Task: estimate the DFT-r2SCAN result for Ba₂Au₃Zn₄Ga in P4̄m2, tetragonal.
Answer: nearest neighbours (Au–Zn) 2.64 Å, nearest neighbours (Zn–Ga) 2.64 Å and nearest neighbours (Ba–Zn) 3.50 Å

Q: What does DFT-r2SCAN give for TiPd₃Zn in C2/c, monoclinic?
A: The elastic constant (C11) is 271 GPa, the elastic constant (C12) is 144 GPa, the elastic constant (C13) is 108 GPa, the elastic constant (C22) is 237 GPa, the elastic constant (C23) is 130 GPa and the elastic constant (C33) is 281 GPa.

Q: What does DFT-r2SCAN give for Y₃Au₄Al₄ in Immm, orthorhombic?
A: The mean Bader basin volume (Y) is 15.6 Å³, the mean Bader basin volume (Au) is 33.8 Å³ and the mean Bader basin volume (Al) is 9.5 Å³.

Q: What does DFT-r2SCAN give for LaRuIrB₂ in I4̄m2, tetragonal?
A: The reflectance (450 nm) is 42 %, the reflectance (550 nm) is 42 %, the reflectance (633 nm) is 41 % and the reflectance (650 nm) is 40 %.

Q: What does r2SCAN+rVV10 give for MnTeSe4 in P2/m?
A: The field gradient Vzz (Mn) is 0.81 ×10²¹ V/m², the field gradient's asymmetry (Mn) is 0.51, the quadrupole coupling size (Mn) is 6.46 MHz, the highest NQR line (Mn) is 1.85 MHz, the field gradient Vzz (Te) is 6.31 ×10²¹ V/m² and the field gradient's asymmetry (Te) is 0.01.

Q: What does DFT-r2SCAN give for ordered Ba₀.₅Ca₀.₅Ge₂ in Immm, orthorhombic?
A: The mean Bader basin volume (Ba) is 27.7 Å³, the mean Bader basin volume (Ca) is 15.6 Å³ and the mean Bader basin volume (Ge) is 28.1 Å³.

Q: What does r2SCAN+rVV10 give for K2Pu3Cl8 in C2/m?
A: The nearest neighbours (Pu–Cl) is 2.80 Å and the nearest neighbours (K–Cl) is 3.01 Å.

Task: estimate the DFT-r2SCAN result for K₃Gd(BO₃)₂ in Pnnm, orthorhombic.
Answer: electron density of states mass 0.40 m_e, effective density of conduction states at 300 K 6.4e+18 per cm³, distance to the next conduction band of its spin 0.68 eV, distance to the conduction bottom of the other spin 0.05 eV, hole mass 2.4 m_e and hole density of states mass 3.1 m_e

Task: estimate the DFT-r2SCAN result for Ba2TmNbO6 in Fm-3m.
Answer: electron density of states mass 4.9 m_e, effective density of conduction states at 300 K 2.7e+20 per cm³, distance to the next conduction band 0.00 eV, hole mass 2.2 m_e, hole density of states mass 7.1 m_e and effective density of valence states at 300 K 4.8e+20 per cm³

Task: estimate the DFT-r2SCAN result for KNaEuTaO₅ in P4/nmm, tetragonal.
Answer: gap slope with pressure 12.8 meV/GPa, computed gap slope with log volume -1.04 eV, computed least direct gap slope with log volume -0.85 eV, log moment slope with log volume 0.08 and hydrostatic bulk modulus 81.7 GPa

Task: estimate the r2SCAN+U result for CoVO4 in C2/m.
Answer: mean Bader basin volume (Co) 7.1 Å³, mean Bader basin volume (V) 6.7 Å³ and mean Bader basin volume (O) 12.3 Å³

Task: estimate the r2SCAN+U result for MnTiGeO6 in P42nm.
Answer: electron mass (in the ab plane) 0.55 m_e and electron mass (along c) 1.6 m_e

Task: estimate the DFT-r2SCAN result for ZrTi2NiIr2Al3 in Amm2.
Answer: mean Bader charge (Zr) 1.57 e, mean Bader charge (Ti) 1.47 e, mean Bader charge (Ni) -3.05 e, mean Bader charge (Ir) -2.92 e and mean Bader charge (Al) 1.46 e

Task: estimate the r2SCAN+rVV10 result for potassium diselenide (K₂Se₂) in P6̄2m, hexagonal.
Answer: mean Bader charge (K) 0.80 e and mean Bader charge (Se) -0.80 e

Task: estimate the DFT-r2SCAN result for cesium hexafluoroarsenate (CsAsF₆) in R3̄, rhombohedral.
Answer: bulk modulus 15 GPa

Task: estimate the r2SCAN+rVV10 result for CrZr₆I₁₂ in R3̄, rhombohedral.
Answer: field gradient Vzz (Cr) 0.111 ×10²¹ V/m², field gradient's asymmetry (Cr) 0.00, quadrupole coupling size (Cr) 0.404 MHz, highest NQR line (Cr) 0.202 MHz, field gradient Vzz (Zr) -3.26 ×10²¹ V/m² and field gradient's asymmetry (Zr) 0.88